Computed values

Formula & Space group & Case & observed & Method & Remark & Result \\
\hline
NbTa5Mo6 & #71 & - & - & r2SCAN meta-GGA & - & E_f -0.19 eV/atom \\
KCo2Se2 & #139 & - & - & DFT-LDA & - & mean atomic volume 17.9 A^3/atom \\
P2Se3S & #8 & - & - & r2SCAN+D3(BJ) & - & directionally averaged hole effective mass (harmonic mean) 0.257 m₀ \\
beta-silicon nitride & - & under uniaxial strain of -2.4% in the [0001] direction & Si3N4 (amorphous): electron mass = 0.5 m_e (film, approximate value) & r2SCAN+rVV10 & doubtful & electron band mass 0.68 m₀ \\
Hf3SnS5Se3 & #156 & - & - & TM & - & directionally averaged hole effective mass (harmonic mean) 0.579 m₀ \\
NaLiZnO2 & P3m1 & -3.6% uniaxial strain along [0001], other dimensions held & - & HSEsol & - & calculated direct band gap 3.418 eV; directionally averaged hole effective mass (harmonic mean) 1.093 m₀ \\
LaMn2Ge2N & #65 & - & - & PET-OMat-S (machine-learned potential) & - & compression modulus 94 GPa \\
Si3C2Ge & #21 & at 3 GPa & - & r2SCAN meta-GGA & - & lattice constant a 4.703 Å; length of lattice vector b 14.07 Å; c-axis length 4.743 Å; crystal density 3.829 g/cm^3; mean nearest-neighbour (NN) spacing 1.992 Å; shortest Ge–neighbor distance in the first coordination shell 2.237 Å \\